Computed values

Crystal & Case & Theory & Remark & Electron collisional ionisation rate coefficient in a Maxwellian plasma with kT_e = 2 eV [m³/s] & Electron collisional ionisation rate coefficient in a Maxwellian plasma with kT_e = 3 eV [m³/s] & Electron collisional ionisation rate coefficient in a Maxwellian plasma with kT_e = 5 eV [m³/s] & Electron collisional ionisation rate coefficient in a Maxwellian plasma with kT_e = 10 eV [m³/s] \\
\hline
gaseous OsCl & name: osmium monochloride & binary-encounter-Bethe (BEB) theory on Hartree-Fock orbitals with an ωB97M-V threshold & not checked against measurements; its ionization threshold is unsure; Hartree-Fock's electronic state may differ from DFT's & 3.9e-16 & 2.8e-15 & 1.6e-14 & 7.3e-14 \\
gaseous PCl2 & name: phosphorus dichloride & binary-encounter-Bethe (BEB) theory on Hartree-Fock orbitals with an ωB97M-V threshold & not checked against measurements & 2.7e-16 & 2.1e-15 & 1.3e-14 & 6.8e-14 \\
gaseous HfCp2(OH) & name: bis(cyclopentadienyl)(hydroxo)hafnium & binary-encounter-Bethe (BEB) theory on Hartree-Fock orbitals with an ωB97M-V threshold & not checked against measurements; Hartree-Fock's electronic state may differ from DFT's & 2.4e-15 & 1.1e-14 & 5.1e-14 & 2.2e-13 \\
gaseous GaMe(OMe) & name: methoxo(methyl)gallium & binary-encounter-Bethe (BEB) theory on Hartree-Fock orbitals with an ωB97M-V threshold & not checked against measurements & 4.2e-16 & 2.6e-15 & 1.4e-14 & 7.1e-14 \\
gaseous HfCl4(thf) & name: tetrachloro(tetrahydrofuran)hafnium & binary-encounter-Bethe (BEB) theory on Hartree-Fock orbitals with an ωB97M-V threshold & not checked against measurements; Hartree-Fock's electronic state may differ from DFT's & 3.6e-16 & 3.8e-15 & 2.9e-14 & 1.7e-13 \\
gaseous Ni(CO)(N2) & name: carbonyl(dinitrogen)nickel & binary-encounter-Bethe (BEB) theory on Hartree-Fock orbitals with an ωB97M-V threshold & not checked against measurements; its ionization threshold is unsure; Hartree-Fock's electronic state may differ from DFT's & 3.1e-16 & 1.7e-15 & 9.4e-15 & 4.8e-14 \\
gaseous NbF & name: niobium monofluoride & binary-encounter-Bethe (BEB) theory on Hartree-Fock orbitals with an ωB97M-V threshold & not checked against measurements; Hartree-Fock's electronic state may differ from DFT's & 8.3e-16 & 4.1e-15 & 1.7e-14 & 6.1e-14 \\
gaseous C2N2 & name: cyanogen & binary-encounter-Bethe (BEB) theory on Hartree-Fock orbitals with an ωB97M-V threshold & not checked against measurements & 3e-17 & 4.2e-16 & 4.1e-15 & 2.8e-14 \\